a-InGaZnO4 obtained at a quenching rate of 3 K ps⁻¹, O atom (neighbours Zn at 1.92 Å (which has 4 O), Zn at 1.96 Å (4 O), In at 2.27 Å (5 O), In at 2.27 Å (6 O); 2.49 Å from the defect) at an O vacancy (charge +2; the missing O was bonded to 2 In and 1 Zn; nearest metals In at 2.2 Å, Zn at 2.5 Å, Ga at 2.9 Å, In at 3.4 Å and Zn at 3.5 Å) | LAK with a full core hole on r2SCAN geometries (remark: such values missed their lab check; a learned potential made the glass) | O K-edge NEXAFS onset shift referenced to the same atom without the defect: 0.00 eV | shift in the center of gravity of the O K-edge absorption relative to the same atom without the defect: -0.11 eV